{"formula": "CoCp2 adsorbed on bare amorphous InGaZnO4", "case": "coverage 0.86 per nm², intact", "xc": "r²SCAN+rVV10", "remark": "the gap nearly closes, so it's sensitive to the cell and method; one small patch, and a learned potential made the glass", "net Bader charge on the adsorbate [e]": 0.24, "vacuum level shift on adsorption [eV]": -1.59, "magnitude of the adsorbate's Hirshfeld spin moment [μB]": 0.85}
{"formula": "In–O bond cleavage in In(OH)2(H2O)-OIn(OH)2(H2O) (In2O3 cluster model) by acetic acid in aqueous solution", "case": "with 3 extra explicit water molecules and 1 M etchant, route where the new group first attaches to the metal", "xc": "B3LYP-D4/C-PCM", "remark": "this method missed its lab check; the metal has fewer neighbors than in many solids, so may react far more easily than its film; the metal may hold too few waters; ωB97M-V's barriers on metals are below measured ones; forms with a further bridge, which can be much lower, were left out", "Gibbs energy rise at 25 °C (between the two points that set ωB97M-V's barrier) [kJ/mol]": 37.9}
{"formula": "low quartz (silicon dioxide)", "case": "carbon–magnesium complex (C(Si)–Mg(Si)), net charge -2 e", "xc": "r2SCAN", "Bader charge of O (one atom 0.7 Å from the defect's centre) [e]": -1.36, "Bader charge of O (one atom 2.1 Å from the defect's centre) [e]": -1.39, "Bader charge of O (one atom 2.4 Å from the defect's centre) [e]": -1.58, "Bader charge of O (one atom 2.5 Å from the defect's centre) [e]": -1.38, "Bader charge of O (one atom 2.7 Å from the defect's centre) [e]": -1.38, "Bader charge of O (one atom 2.9 Å from the defect's centre) [e]": -1.58}
{"formula": "a-HfO2 with a surface OH coverage of 6.7 per nm²", "case": "reaction FC6H4NH2 → FC6H4NH2* (which only swaps a proton with the surface), surface cell area 1.19 nm², p = 10 Pa", "xc": "transition-state theory on optB88-vdW//r²SCAN+rVV10", "remark": "r2SCAN+rVV10 missed its lab check on sticking probabilities; a lower path may exist; one patch of a glass that a learned potential made; the saddle may be that of another motion; the step only swaps a proton, and leaves the molecule whole", "Arrhenius activation energy of the reaction from the adsorbed state (250 °C) [eV]": 1.15, "log10 of the rate constant of the reaction from the adsorbed state in s⁻¹ (250 °C)": 2.0, "log10 of the forward rate per site in s⁻¹, ignoring the reverse reaction (250 °C)": 0.6}
{"formula": "formation of gas-phase ZnCl2 from crystalline ZnCl2", "case": "layer structure, SG P42/nmc, 2 f.u./primitive cell", "xc": "rev-vdW-DF2", "remark": "this method missed its lab check on differences between like compounds; probably too high, as the crystal has no thermal expansion or disorder", "sublimation entropy at 298 K and 1 bar [J/(mol K)]": 165}
{"formula": "Ti5Si3", "sg": "P63/mcm", "case": "Ti vacancy, site of multiplicity 4 and symmetry 3.2", "xc": "RPBE + dilute-defect thermodynamics", "remark": "the same calculation in r2SCAN missed its lab check on diffusion in compounds", "effective (Arrhenius) formation energy at 300 °C (stoichiometric crystal) [eV]": 2.51, "effective (Arrhenius) formation energy at 300 °C (0.2 at.% excess Si) [eV]": 1.63, "effective (Arrhenius) formation energy at 300 °C (0.2 at.% excess Ti) [eV]": 3.06}
{"formula": "gas-phase reaction Zn(OiPr)2 + H2O → Zn(OH)(OiPr) + iPrOH", "xc": "ωB97M(2)//PBE0-D3(BJ)", "remark": "not checked against measurements", "reaction enthalpy at 298 K [kJ/mol]": 2.3}
{"formula": "alpha-Al2O3", "sg": "R-3c", "case": "C on O's site, charge 0, spin 1, about C2 symmetry, nucleus: O with 4 Al at 1.86 to 1.95 Å, 2.91 Å from the atom with the most spin, mean of 2 alike", "xc": "r²SCAN on HSE06 geometries", "quadrupole coupling eQVzz/h of ¹⁷O [MHz]": 2.25, "net spin on the atom (in its Voronoi cell) [electrons]": 0.013}